DFT results

| Compound | System | Theory | Remark | Result |
|---|---|---|---|---|
| reaction Ru(cyclo[C(CH2CH2)CHCHCHCH])(dmpd)* → Ru(dmpd)* + cyclo[C(CH2CH2)CHCHCHCH]* on Ru(10-11) | dmpd: 2,4-dimethylpentadienyl | harmonic transition-state theory on r2SCAN+rVV10//rev-vdW-DF2 | the same calculation in rev-vdW-DF2 missed its lab check on barriers | 200 °C forward rate constant, log10(k/s⁻¹) 10.0; 300 °C forward rate constant, log10(k/s⁻¹) 10.5; 400 °C forward rate constant, log10(k/s⁻¹) 10.9; log10 of the reverse rate constant in s⁻¹ at 300 °C, per site at unit coverages 7.6 |
| the gas-phase reaction Ti(OMe)3(OiPr) → TiH(OMe)3 + Me2CO | - | ωB97M-V//PBE0-D3(BJ) | not checked against measurements; the saddle lies below the separated products | ΔH‡ (298 K), one step 179.9 kJ mol⁻¹; single-step Gibbs free energy barrier at 298 K and 1 bar 187 kJ mol⁻¹; single-step Gibbs free energy barrier at 500 K and 1 bar 187 kJ mol⁻¹; single-step Gibbs free energy barrier at 700 K and 1 bar 187 kJ mol⁻¹ |
| clean Rh(111) surface | surface Rh atom (bonded to 9 Rh, and to 2 C of the adsorbate; 0.2 Å above the adsorbate-free surface's top heavy atom) beside intact adsorbed C2H4, adsorption density 1.01 nm⁻² | r2SCAN+rVV10 | - | shortest Rh-Rh bond distance 2.71 Å; maximum Rh–Rh bond length 2.82 Å; shortest Rh–C bond length to the adsorbate 2.14 Å; d<sub>max</sub>(Rh–C) to the adsorbate 2.15 Å |
| amorphous InGaZnO<sub>4</sub> with a low mass density of 5.53 g cm⁻³ | O atom (bonded to 1 In, 1 Ga and 1 Zn at 1.82 to 2.15 Å), sample 4, generated by quenching, no defect introduced | LAK on r2SCAN geometries | such values missed their lab check; a learned potential made the glass | C_Q (e²qQ/h) of ¹⁷O 5.49 MHz |